With DFT (PBEsol), we obtain for a neutral V_Ge center (site 1 of 4) in GeSiC (P1, no. 1) (48-atom supercell, referenced to the pure elements) an energy of formation of -0.54 eV. Calculations on a neutral Ru-on-Hf antisite in Sc2HfRu3 (P-3m1) (36-atom cell, from the pure elements) with hybrid DFT (HSE06) (remark: doubtful: it includes the strain energy of another functional's geometry) yield an energy of formation of 2.87 eV. Calculations on a neutral V_N center (site 1 of 2) in Sc₂N (R3̄m, no. 166) (24-atom simulation cell, N-rich chemical potentials) with DFT (r2SCAN) yield an energy of formation of 4.99 eV. With hybrid DFT (HSE06), we obtain for a neutral V_P center (next to 3 Cu) in Sr₂NiCuP₂ (P6̄m2, no. 187) (24-atom supercell, referenced to the pure elements) (remark: doubtful: it includes the strain energy of another functional's geometry) an energy of formation of 3.05 eV. With SevenNet-l3i5 (machine-learned potential), we obtain for a neutral V_Ir center (site 3 of 3) in Y₂Ir₄GaGe₃ (P4̄m2, no. 115) (30-atom supercell, referenced to the pure elements) an energy of formation of 1.01 eV. Calculations on a neutral V_Ga center (site 1 of 3) in InGa₅AsSb₅ (P2, no. 3) (24-atom supercell, referenced to the pure elements) with hybrid DFT (HSE06) (remark: doubtful: it includes the strain energy of another functional's geometry) yield an energy of formation of 2.93 eV. Calculations on a neutral Yᵢ center in YHfNi (P4/nmm, no. 129) (24-atom supercell, referenced to the pure elements) with hybrid DFT (HSE06) (remark: doubtful: it includes the strain energy of another functional's geometry) yield an energy of formation of 2.36 eV. Calculations on a neutral Pd vacancy in Ba8Pd3P (R-3m) (24-atom cell, from the pure elements) with r2SCAN+SOC (remark: doubtful: it includes the strain energy of another functional's geometry) yield an energy of formation of 1.29 eV.